At the HISS level, Fe2AlGaGe2 (P4mm, #99) (remark: doubtful: the cells may be in different spin or electronic states, so their differences needn't come from the stated change) shows a density of states within about 0.4 eV of the Fermi level of 0.232 states/eV per atom, a highest zone-centre vibration of the computed cell of 368.8 cm⁻¹ and an energy of mixing from FeAlGe and FeGaGe in the P4/nmm structure of -7.150 meV/atom. According to SevenNet-0 (machine-learned potential), ScKTe2 (R3m) (remark: without LO-TO splitting) has a top optical phonon of 191 cm⁻¹. According to PBEsol, GaAsO4 (F-43m, #216) has a bulk modulus of 102 GPa. At the AM05 level, TiPdNiSi (F-43m, #216) shows a density of states within about 0.2 eV of the Fermi level of 0.642 states/eV per atom and a mean Fermi velocity of 3.027 10⁵ m/s. According to PET-OMat-S (machine-learned potential), Mg2AgInSe4 (I-42m, #121) (+1.5% biaxial strain in the (100) plane, other dimensions held) has a lowest optical phonon at the zone centre (negative if imaginary) of 45.06 cm⁻¹. At the r2SCAN level, MgScAgNi (F-43m, #216) (on the lattice of MgScPdNi) shows a net moment of 0.00 μB per atom. At the PET-OMat-S (machine-learned potential) level, HgSbAs (R3m) (remark: doubtful: it relaxed to a cell whose proportions differ from the given one's by over 8%) shows an elastic constant C44 of 6.47 GPa, a Poisson's ratio (Hill average) of 0.244, a longitudinal speed of sound in a polycrystal of 1.937 km/s, a transverse speed of sound in a polycrystal of 1.126 km/s and an elastic Debye temperature of 118.7 K. According to SevenNet-0 (machine-learned potential), LaCr2Si2C (P4/mmm, #123) has a lowest optical phonon at the zone centre (negative if imaginary) of 100.1 cm⁻¹. At the HSE06+D3(BJ) level, Gd2In2Se5S (Cm, #8) shows a hole mass (harmonic mean over directions) of 0.433 m_e and a largest spin moment on one atom of 7.027 μB. At the PET-MAD-S 1.6 (machine-learned potential) level, IrPtCu6 (P4/mmm, #123) (remark: without LO-TO splitting) shows a top optical phonon of 240 cm⁻¹. According to AM05, Pb3S2BrCl (Cm, #8) has a calculated band gap of 1.44 eV. According to r2SCAN, LiRbKAs (F-43m, #216) has a volume of 32.5 Å³ per atom. According to PBEsol, Ba2SrAl2As4 (C2/m, #12) has a volume of 27.4 Å³ per atom. According to PBEsol, Ru3CdSiGe (I4/mmm, #139) (on the lattice of Ru3ZnSiGe) has a calculated band gap of 0.00 eV. According to SevenNet-0+D3(BJ) (machine-learned potential), Ba3Sr2N2S2 (Cm, #8) has a bulk modulus of 34 GPa. According to MACE-MPA-0 (machine-learned potential), Cu2SiS2Te (Imm2) has a highest zone-centre vibration of the computed cell of 451.0 cm⁻¹.